Simulation summary

NbCoIrZn (100) surface (space group F-43m), top layer CoIr, then NbZn
functional: r2SCAN
E_vac − EF: 4.5 eV

Zr2ZnN (021) surface (space group Cmcm), top layer ZrZn, then N
functional: r2SCAN
E_vac − EF: 3.8 eV

CeCr2Si2C (001) surface (space group P4/mmm), top layer Si, then Cr2C
functional: r2SCAN
E_vac − EF: 4.7 eV

SrAu2Sn2 (001) surface (space group P4/nmm), top layer half a layer of Au, then 2 Sn
functional: r2SCAN
E_vac − EF: 4.7 eV

Sr3Au4Sn4 (114) surface (space group Immm), top layer Au, then Au and Sn
functional: r2SCAN
E_vac − EF: 3.6 eV

Sc2Ni3Pt3 (112) surface (space group Pmmm), top layer Sc2Ni3Pt3, then Sc2Ni3Pt3
functional: r2SCAN
E_vac − EF: 4.5 eV

BaRh2P2 (103) surface (space group I4/mmm), top layer Rh, then P
functional: r2SCAN
E_vac − EF: 3.6 eV

Hf3Zr2Fe2 (space group C2/m), (100) surface, ending in Hf over Hf and Zr
functional: r2SCAN
E_vac − EF: 3.4 eV

CaRhIn4 (101) surface (space group Pmma), top layer In, then Ca
functional: r2SCAN
E_vac − EF: 4.1 eV

Ruddlesden-Popper K3Cu2F7 (101) surface, top layer half a layer of K, then F, K and F
functional: r2SCAN
E_vac − EF: 4.0 eV

NbFeB (0001) surface (space group P-62m), top layer Fe3B2, then Nb3B
functional: r2SCAN
E_vac − EF: 4.2 eV

Ti3NiIr2GaAl2 (131) surface (space group Amm2), top layer NiAl, then TiGaAl
functional: r2SCAN
E_vac − EF: 4.5 eV